First-principles data

- Sr3Ge2O7 in I4/mmm, no spin: r²SCAN G 96 GPa, modulus of elasticity in tension 237 GPa
- F₆KRb₂V in P2₁/c: r2SCAN+U G 14 GPa, modulus of elasticity in tension 37 GPa